Computed values

When NbC (I4/mmm) (under +1.6% of biaxial strain in the (001) plane) is calculated with DFT-PBE, the density of states within about 0.4 eV of the Fermi energy is 0.375 states/eV per atom.
When Bi incorporated on the Nb sublattice (Bi_Nb) in Ba1 Nb1 S3 (P6_3/mmc) (site fraction 1/6) is calculated with DFT (LDA) (remark: doubtful: the average over energy may be far from the value at the Fermi level itself, and can even change the other way), the density of states within about 0.4 eV of the Fermi energy is 0.167 states/eV per atom.
We ran PBE+D3 on Ag1 As2 Li1 Sn1 (P-4m2) and found that its density of states within about 0.4 eV of the Fermi energy is 0.152 states/eV per atom.
We ran PBE+D3(BJ) on Sn substituting for Ga in CuGaSe2 (P3m1) (1 in 9) and found that its density of states within about 0.4 eV of the Fermi energy is 0.156 states/eV per atom.